Simulation summary

| crystal | space group | method | result |
|---|---|---|---|
| Mn2Ni15Sr2 | R-3m, rhombohedral | r2SCAN | magnetization 0.76 T; spin polarisation at the Fermi level -67 % |
| Br5KLiNp | C2/c, monoclinic | r2SCAN+U | magnetization 0.16 T |
| PbEu3I8 | P3m1 | r2SCAN+rVV10 | magnetization 0.47 T |
| UHf2Se6 | C2/m | r2SCAN+rVV10 | magnetization 0.094 T; spin polarisation at the Fermi level 100 % |
| Be2CdF8K | C2/m, monoclinic | r2SCAN | magnetization 0.078 T |
| FeRu2Si | Fm-3m, cubic | r2SCAN | magnetization 0.94 T; spin polarisation at the Fermi level 80 % |
| CeCu6O8I | Fm-3m | r2SCAN | magnetization 0.058 T; spin polarisation at the Fermi level 97 % |
| AlSr3Zn3 | C2/m, monoclinic | r2SCAN | magnetization 0.017 T; spin polarisation at the Fermi level -2 % |
| YNiO3 | R-3c | r2SCAN+U | magnetization 0.22 T; spin polarisation at the Fermi level 100 % |
| Gd4MgRh | F-43m, cubic | r2SCAN | magnetization 0.26 T; spin polarisation at the Fermi level 2 % |
| Co4Ge6Zr | I-42m, tetragonal | r2SCAN | magnetization 0.088 T; spin polarisation at the Fermi level 14 % |
| C10H10CoN12O2 | P21/c, monoclinic | r2SCAN+rVV10 | magnetization 0.10 T |
| CLa3Te | Pnma, orthorhombic | r2SCAN+rVV10 | magnetization 0.084 T; spin polarisation at the Fermi level 87 % |
| Al2MnTe6Tl3 | C2/m, monoclinic | r2SCAN+rVV10 | magnetization 0.15 T; spin polarisation at the Fermi level 79 % |
| CaO4Pd2 | I41/a, tetragonal | r2SCAN | magnetization 0.19 T; spin polarisation at the Fermi level -50 % |
| MgSc6Sn | P4/mmm, tetragonal | r2SCAN | magnetization 0.26 T; spin polarisation at the Fermi level 39 % |